Computed values

NbAs (space group I41md), free-standing 1.77 nm thick (001) film, 12 atomic layers, unlike faces with the top one Nb-terminated, with 8.3 N atoms/nm² adsorbed in an ordered layer on the top face by RPBE on rescaled r2SCAN geometries (remark: this method missed its lab check on elements' work functions) => average work function of the top and bottom surfaces 5.68 eV
I adsorbed on clean Pt(111), coverage 3.7 nm⁻², 0.80 nm² slab cell by r2SCAN+rVV10 (remark: r2SCAN+rVV10's magnetism here may be an artefact; this method missed its lab check on level shifts) => work function Φ 4.49 eV, work function change relative to the unmodified surface -1.31 eV
CuAl2 (space group I4/mcm), free-standing 0.8 nm diameter [100] nanowire, 21 atoms per repeat, as Al14Cu7 by PBEsol on rescaled r2SCAN geometries (remark: this method missed its lab check on elements' work functions) => work function 4.19 eV
Ru (space group P6_3/mmc), freestanding (0001) thin film (t = 2.35 nm), 11-layer slab by PBEsol on rescaled r2SCAN geometries (remark: this method missed its lab check on elements' work functions) => work function 5.13 eV
TiSi2 (space group Fddd), freestanding (001) thin film (t = 1.7 nm), a < b < c, 8 atomic layers thick, ordered O adlayer on the top surface at 5.1 atoms/nm² by PBEsol on rescaled r2SCAN geometries (remark: this method missed its lab check on elements' work functions) => average work function of the top and bottom surfaces 3.82 eV
surface-bound NH2 on the Si-terminated (112) plane of tetragonal-phase MoSi2, slab cell with a surface area of 1.24 nm² by rev-vdW-DF2 (remark: the surface itself rearranges) => Φ(θ = 4.8 nm⁻²) 3.35 eV, q_Bader per adsorbate (average, 4.8 nm⁻²) -0.74 e, Φ(θ = 6.5 nm⁻²) 3.00 eV, q_Bader per adsorbate (average, 6.5 nm⁻²) -0.75 e, Φ(θ = 8.1 nm⁻²) 2.84 eV, q_Bader per adsorbate (average, 8.1 nm⁻²) -0.76 e
O/ε-TaN(10-11) (atomic adlayer, N-terminated substrate), slab cell with a surface area of 1.12 nm² by rev-vdW-DF2 (remark: the surface itself rearranges; lies above a mixture of thinner and denser layers in rev-vdW-DF2; may be far too high, as forms that rebuild the surface were set aside) => Φ(θ = 13.4 nm⁻²) 6.16 eV, q_Bader per adsorbate (average, 13.4 nm⁻²) -1.06 e
Br/γ-TiAl(110) (Al-terminated), slab cell with a surface area of 1.37 nm² by rev-vdW-DF2 => Φ(θ = 0.7 nm⁻²) 4.46 eV, q_Bader per adsorbate (average, 0.7 nm⁻²) -0.81 e, Φ(θ = 2.9 nm⁻²) 4.79 eV, q_Bader per adsorbate (average, 2.9 nm⁻²) -0.79 e
N adsorbed on clean Cu(110), coverage 8.4 nm⁻², 0.72 nm² slab cell by RPBE//r2SCAN+rVV10 (remark: a rebuilt layer, which a real surface needn't reach; r2SCAN+rVV10 missed its lab check on level shifts) => work function Φ 4.68 eV, work function change relative to the unmodified surface 0.38 eV
clean Mo(110), full inhibitor layer of hexanethiol (bound by HexSH → C6H13* + S* + ½ H2), 1.54 nm² periodic slab, molecular surface concentration 2.6 nm⁻² by r2SCAN+rVV10 (remark: the first product reacted further; this form may be reached only by further steps) => work function Φ 3.59 eV
initially bare Ir(111), after adsorbing 3.9 N per nm², 0.76 nm² cell by rev-vdW-DF2//r2SCAN+rVV10 (remark: r2SCAN+rVV10 missed its lab check on level shifts) => work function Φ 5.97 eV, work function change relative to the unmodified surface 0.20 eV
Al/Ni-terminated NiAl(110) with an adlayer of O atoms, slab cell with a surface area of 0.94 nm² by rev-vdW-DF2 (remark: lies above a mixture of thinner and denser layers in rev-vdW-DF2) => Φ(θ = 6.4 nm⁻²) 5.46 eV, q_Bader per adsorbate (average, 6.4 nm⁻²) -1.52 e
pseudomorphic Mo film on Pd(110), 2 ML coverage by r2SCAN+rVV10 (remark: the slab's magnetism may be an artefact) => work function Φ 3.92 eV, d_min(first layer–Pd_sub) 2.71 Å, net Bader charge per atom of the first layer 0.44 e, unsigned Hirshfeld spin moment per atom in the outermost layer 0.08 μ_B, top-layer d-band center, εd − EF 0.03 eV
clean Co(0001), inhibitor layer of (dimethylamino)trimethylsilane (bound by SiMe3(NMe2) → SiC5H14N* + ½ H2), 1.47 nm² periodic slab, molecular surface concentration 0.7 nm⁻² by r2SCAN+rVV10 => work function Φ 3.98 eV
(CH3)3CN-covered Si-terminated Mo3Si(110), slab cell with a surface area of 1.35 nm² by rev-vdW-DF2 (remark: the surface itself rearranges; a forced packing, past saturation; may be far too high, as forms that rebuild the surface were set aside) => Φ(θ = 5.9 nm⁻²) 3.16 eV, q_Bader per adsorbate (average, 5.9 nm⁻²) -0.93 e
pseudomorphic Fe film on Ag(111), 3 ML coverage by r2SCAN+rVV10 => work function Φ 4.16 eV, d_min(first layer–Ag_sub) 2.75 Å, net Bader charge per atom of the first layer 0.20 e, unsigned Hirshfeld spin moment per atom in the outermost layer 3.17 μ_B, top-layer d-band center, εd − EF -1.28 eV
pseudomorphic Co film on Ni(110), 3 ML coverage by r2SCAN+rVV10 (remark: the program warned about an electronic state) => work function Φ 4.60 eV, d_min(first layer–Ni_sub) 2.46 Å, net Bader charge per atom of the first layer 0.12 e, unsigned Hirshfeld spin moment per atom in the outermost layer 1.93 μ_B, top-layer d-band center, εd − EF -1.80 eV
pseudomorphic V film on Pt(100), 3 ML coverage by r2SCAN+rVV10 => work function Φ 3.63 eV, d_min(first layer–Pt_sub) 2.60 Å, net Bader charge per atom of the first layer 0.56 e, unsigned Hirshfeld spin moment per atom in the outermost layer 1.60 μ_B, top-layer d-band center, εd − EF 0.73 eV
W (space group Im-3m), freestanding (111) thin film (t = 3.02 nm), 33-layer slab by PBEsol on rescaled r2SCAN geometries (remark: this method missed its lab check on elements' work functions) => work function 4.26 eV
TiN(100) surface carrying 5.6 adsorbed fluorine atoms per nm², with no adsorbates beforehand, 0.71 nm² slab cell by rev-vdW-DF2//r2SCAN+rVV10 => work function Φ 5.94 eV, work function change relative to the unmodified surface 2.75 eV
RhAl (space group Pm-3m), freestanding (110) thin film (t = 0.63 nm), 3 atomic layers thick, top surface covered by an ordered oxygen overlayer at 8 atoms nm⁻² by r2SCAN (remark: this method missed its lab check on elements' work functions) => average work function of the top and bottom surfaces 5.37 eV
CoSi (space group P2_13), freestanding (111) thin film (t = 1.27 nm), 20-atomic-layer slab, asymmetrically terminated, top ending in Co and truncated 0.71 Å above the next Si layer by r2SCAN (remark: this method missed its lab check on elements' work functions; magnetic here, unlike the bulk, perhaps spuriously) => average work function of the top and bottom surfaces 4.87 eV
Rh(111) surface with an ethylcyclopentadienyl adlayer, slab cell with a surface area of 1.57 nm² by rev-vdW-DF2 => Φ(θ = 0.6 nm⁻²) 4.64 eV, q_Bader per adsorbate (average, 0.6 nm⁻²) -0.10 e, Φ(θ = 1.3 nm⁻²) 4.13 eV, q_Bader per adsorbate (average, 1.3 nm⁻²) -0.17 e, Φ(θ = 1.9 nm⁻²) 3.77 eV, q_Bader per adsorbate (average, 1.9 nm⁻²) -0.21 e
an adlayer of acac on Ni/Si-terminated NiSi(111), 1.54 nm² cell, acac: acetylacetonate by rev-vdW-DF2 (remark: a forced packing, past saturation) => Φ(θ = 3.2 nm⁻²) 3.56 eV, q_Bader per adsorbate (average, 3.2 nm⁻²) -1.84 e